DFT results

compound	symmetry	case	method	remark	electron work function [eV]
Al	Fm-3m	free-standing 1.58 nm diameter [111] nanowire, 85 atoms per repeat	r²SCAN	this method missed its lab check on elements' work functions	4.03